Computed values

Calculations on AuBi8Sb (C222) with SevenNet-l3i5 (machine-learned potential) yield an E_form of 0.06 eV per atom.